Computed values

With r2SCAN+rVV10, we obtain for neutral hydrogen at an interstitial site (H_i) in sodium lithium actinium phosphide NaLi2AcP2 (P-3m1) (54-atom simulation cell) (remark: doubtful: the moment doesn't fit the electron count, so bands are partly filled on this k-mesh) a total spin moment per cell of 0.751 μ_B and a maximum local spin moment of 0.183 μ_B.

With GGA-PBEsol, we obtain for the (110) facet of Sr-Au-Sn compound Sr3Au2Sn (P4/mmm) (10.7 Å thick film) a computed energy gap of 0.00 eV.